Simulation summary

Compound, Symmetry, System, Theory, Remark, Result
orthorhombic Sn2Au3Mg8, "Cmmm, #65", -, optB88-vdW, doubtful: it includes the strain energy of another functional's geometry, E_f -0.33 eV atom⁻¹
NiCuAl2, R3m, -, DFT-PBEsol, -, bulk modulus B 125 GPa
triclinic Hg6CdTe7, "P1, #1", -, PBE0, -, theoretical maximum gap around the Fermi energy 0.771 eV; theoretical energy of the lowest unoccupied state relative to the highest occupied state 0.771 eV
tetragonal ScGeNbO6, "P4_2nm, #102", "point defect Ti_Nb, 1 out of 4", SOGGA, -, theoretical maximum gap around the Fermi energy 2.027 eV; theoretical energy of the lowest unoccupied state relative to the highest occupied state 0.000 eV